Computed values

HISS run on β-Ga2O3 [C2/m], P on O's site, on the O site with 3 Ga neighbours at a mean 1.91 Å, net spin 1 μB at charge 0 and 0 μB at charge -1 (remark: one charge is never the lowest (negative U); such values missed their lab check) finished: photoluminescence linewidth at 0 K for recombination of a conduction-band electron with the defect in charge state 0 = 0.51 eV
HSE06 run on zinc-blende GaP [F-43m], Sb on Ga's site, net spin 0 μB at charge +2 and 1 μB at charge +1 (remark: such values missed their lab check) finished: photoluminescence linewidth at 0 K for recombination of a conduction-band electron with the defect in charge state +2 = 0.20 eV, full width at half maximum of the emission band at 0 K for hole capture at charge +1 = 0.20 eV
HSE06 run on hexagonal germanium oxide, Mg_{Ge} defect, overall spin moment 1 μB when the defect charge is -1, 0 μB when it is -2 (remark: such values missed their lab check) finished: photoluminescence linewidth at 0 K for recombination of a conduction-band electron with the defect in charge state -1 = 0.53 eV, full width at half maximum of the emission band at 0 K for hole capture at charge -2 = 0.41 eV
HISS run on monoclinic HfO2 [P21/c], C on O's site next to La on Hf's site, on the O site with 3 Hf neighbours at a mean 2.08 Å, net spin 2 μB at charge +1 and 1 μB at charge 0, in a metastable form at charge 0 (remark: it has rearranged away from the named sites; one charge is never the lowest (negative U); the host also self-traps holes; such values missed their lab check) finished: full width at half maximum of the emission band at 0 K for hole capture at charge 0 = 0.55 eV
r2SCAN run on zinc-blende gallium monoarsenide, V_{Ga}–Te_{As} complex, overall spin moment 1 μB when the defect charge is -1, 0 μB when it is -2 (remark: depends on the cell's size; such values missed their lab check) finished: photoluminescence linewidth at 0 K for recombination of a conduction-band electron with the defect in charge state -1 = 0.10 eV, full width at half maximum of the emission band at 0 K for hole capture at charge -2 = 0.08 eV
HISS run on alpha-quartz silicon(IV) oxide, Sn_{Si}–Ge_{Si} complex, overall spin moment 1 μB when the defect charge is -1, 0 μB when it is -2 (remark: the same atoms are lower as another defect; such values missed their lab check) finished: full width at half maximum of the emission band at 0 K for hole capture at charge -2 = 0.63 eV
DD-r²SCAN run on diamond cubic elemental silicon, Nᵢ–Ge_{Si} complex, overall spin moment 1 μB when the defect charge is 0, 0 μB when it is -1, metastable arrangement when it is 0 (remark: such values missed their lab check) finished: photoluminescence linewidth at 0 K for recombination of a conduction-band electron with the defect in charge state 0 = 0.10 eV, full width at half maximum of the emission band at 0 K for hole capture at charge -1 = 0.07 eV
DD-r²SCAN run on monoclinic zirconium oxide [P2₁/c], Pt_{Zr} defect, overall spin moment 1 μB when the defect charge is -1, 0 μB when it is -2, metastable arrangement when it is -2 (remark: one charge is never the lowest (negative U); the host also self-traps holes; such values missed their lab check) finished: full width at half maximum of the emission band at 0 K for hole capture at charge -2 = 0.54 eV